We ran WC on a Li-on-Ni substitution (site 5 of 6) in orthorhombic Mn₂FeCo₃Ni₆ in Pmm2 (16.7% Li) and found that its DOS within ~0.4 eV of EF is 1.117 states/eV per atom, its near-EF spin polarization is -20.68 %, its total magnetic moment per cell is 15.93 Bohr magnetons and its maximum site-projected spin moment is 3.083 Bohr magnetons.